Calculated properties

Crystal & Space group & System & Functional & Remark & γ$_{surf}$ [J/m^2] & expt. \\
\hline
CdHg$_{2}$Zn$_{2}$Te$_{5}$ & #44 & (010) slab, 6.7 Å film & r²SCAN & - & 0.25 & - \\
cotunnite-type CaF$_{2}$ & - & (001) slab, 13.9 Å film & PET-MAD-S 1.6 (machine-learned potential) & - & 0.67 & CaF2 (Fm-3m): surface energy = 0.45 J/m² (experimental) \\
rock-salt ScBi & - & (110) slab, 10.5 Å film & revPBE & doubtful: it includes the strain energy of another functional's geometry & 0.80 & - \\
Ga4AlAs5 & Cm & (11-20) surface, 4.0 Å film & r²SCAN & - & 0.59 & - \\
B2 RuAl & - & (110) slab, 12.6 Å film & PET-MAD-S 1.6 (machine-learned potential) & - & 2.45 & - \\
SrCu$_{2}$N$_{2}$ & #10 & (110) slab, 10.0 Å film & GGA-PBE & - & 0.06 & - \\
CoZnTe$_{2}$ & #164 & (10$\bar{1}$0) slab, 14.5 Å film & SevenNet-l3i5 (machine-learned potential) & - & 0.26 & - \\
YRu2P2 & I4/mmm & (100) surface, 10.0 Å film & GGA-PBEsol & - & 2.15 & - \\
NiCuIn & #156 & (11$\bar{2}$0) slab, 6.5 Å film & GGA-PBE & - & 0.98 & - \\
SnGeO4 & P-421m & (100) surface, 9.2 Å film & RPBE & doubtful: it includes the strain energy of another functional's geometry & 0.61 & - \\
B20 RuGe & - & (001) slab, 4.9 Å film & rev-vdW-DF2 & - & 1.48 & - \\
GaAlPSb & #156 & (11$\bar{2}$0) slab, 8.2 Å film & GGA-PBE & doubtful: it includes the strain energy of another functional's geometry & 0.41 & - \\
NbC & #194 & (11$\bar{2}$0) slab, 6.2 Å film & GGA-PBE & doubtful: it includes the strain energy of another functional's geometry & 2.99 & NbC (Fm-3m): mean surface energy = 2.35 J/m² \\
LaAl$_{4}$ & #139 & (100) slab, 4.3 Å film & GGA-PBE & - & 0.99 & - \\
TiTaSi$_{4}$ & #12 & (110) slab, 6.9 Å film & PET-OMAD-S (machine-learned potential) & - & 2.03 & - \\
β1-Ni$_{3}$Si & - & (111) slab, 10.1 Å film & PET-MAD-S 1.6 (machine-learned potential) & - & 2.14 & - \\
CaBeZnGe$_{2}$ & #129 & (100) slab, 4.0 Å film & GGA-PBE & doubtful: it includes the strain energy of another functional's geometry & 0.80 & - \\
IrNi$_{2}$Au & #47 & (110) slab, 8.7 Å film & GGA-PBEsol & doubtful: it includes the strain energy of another functional's geometry & 1.94 & - \\
SnSiO$_{4}$ & #65 & (010) slab, 9.8 Å film & GGA-PBE & - & 1.14 & - \\
MoSi2-type Ti$_{2}$Zn & - & (110) slab, 6.4 Å film & MACE-MPA-0 (machine-learned potential) & - & 1.59 & - \\
hexagonal WSi$_{2}$ & #180 & (0001) slab, 11.1 Å film & PW91 & doubtful: it includes the strain energy of another functional's geometry & 1.85 & - \\
InAlSbAs & #156 & (11$\bar{2}$0) slab, 15.3 Å film & PET-MAD-S 1.6 (machine-learned potential) & - & 0.53 & - \\
α-Mg3Bi2 & P-3m1 & (11-20) surface, 4.7 Å film & revPBE+D3(BJ) & - & 0.71 & - \\
WIrO$_{4}$ & #65 & (010) slab, 13.5 Å film & PET-MAD-S 1.6 (machine-learned potential) & - & 0.97 & - \\
MnNiTe2 & R-3m & (11-20) surface, 7.6 Å film & AM05 & doubtful: it includes the strain energy of another functional's geometry & 0.67 & - \\
Y$_{2}$ScInN$_{4}$ & #139 & (100) slab, 4.8 Å film & PET-OMat-S (machine-learned potential) & - & 0.80 & - \\
TaW$_{3}$Si$_{8}$ & #65 & (010) slab, 3.9 Å film & GGA-PBEsol & - & 2.57 & - \\
Pt2GeSi & Pmn21 & (100) surface, 3.6 Å film & GGA-PBE & doubtful: it includes the strain energy of another functional's geometry & 0.79 & - \\
LaY$_{3}$O$_{6}$ & #156 & (11$\bar{2}$0) slab, 3.7 Å film & r2SCAN+rVV10 & - & 1.36 & - \\
ZrTiSi$_{2}$ & #26 & (010) slab, 15.4 Å film & PET-OMat-S (machine-learned potential) & - & 2.13 & - \\
AlYO$_{3}$ & #156 & (11$\bar{2}$0) slab, 6.6 Å film & SevenNet-0 (machine-learned potential) & - & 0.25 & - \\
Ti$_{2}$NbAl$_{3}$ & #164 & (10$\bar{1}$0) slab, 11.7 Å film & GGA-PBE & doubtful: it includes the strain energy of another functional's geometry & 1.87 & - \\